r2SCAN+rVV10 predicts that the etch step (*Ge)(*GeF)2GeF + MeOH(g) → (*Ge)(*GeF)2Ge(OCH3) + HF(g) (MeOH replacing F) on Ge(110) with one F on each top Ge atom (1.36 nm² supercell) has a length of the newly formed Ge-O bond in the product of 1.77 angstrom.